When crystalline InGaZnO4 (R3m) at a substitutional Nb doping level of 1.4×10²¹/cm³ (Ga-site fraction 11.1%) (Ga and Zn ordered into separate layers, periodic C1h impurity centers in the neutral charge state, lattice vectors from r2SCAN before doping, SOC off) is calculated with HSE06 on r2SCAN geometries (remark: not checked against measurements; another form is close in energy, and other methods may prefer it), the mean energy of the minority-spin Nb d level in the conduction band (above the valence band edge) is 5.83 eV, the bottom of the minority-spin Nb d level in the conduction band (above the valence band edge) is 5.47 eV, the top of the minority-spin Nb d level in the conduction band (above the valence band edge) is 6.23 eV, the fractional occupation of the conduction-band Nb d level in the minority spin channel is 0.0 % and the share on Nb of the minority-spin Nb d level in the conduction band is 56 %.